In₄AuPd₂ in C2/m / HSE06 / computed energy gap 0.00 eV
SnZn₂Mg₃ in P4/mmm / r2SCAN / computed energy gap 0.00 eV
Al4BAs5 in R3m / DD-PBE0 / computed energy gap 0.98 eV
ordered CaAs₀.₂₅P₂.₇₅ in P1, (100)-plane biaxial strain: -2% / PBEsol / computed energy gap 0.78 eV
MgAs2O6 in P-31m, -2.4% uniaxial strain along [11-20] / r2SCAN / computed energy gap 4.22 eV
InCu₂ScO₄ in P-3m1 / DD-RSH-CAM / computed energy gap 2.90 eV
BaSrAu2P2 in Imm2 / HSE06 / computed energy gap 0.00 eV
MgPb₄S₅ in R-3m, P = 2 GPa / HSE06 / computed energy gap 0.62 eV
Ge₃S₂Se₄ in P3m1 / rVV10 / computed energy gap 0.00 eV
In₂Pb₂O₅ in P4/mmm / HSE06 / computed energy gap 1.92 eV
Sr2PtAl in R3m, -2% uniaxial strain along [11-20] / HSE06 / computed energy gap 0.00 eV
Zr3AlC2 MAX phase in P63/mmc / PBEsol / computed energy gap 0.00 eV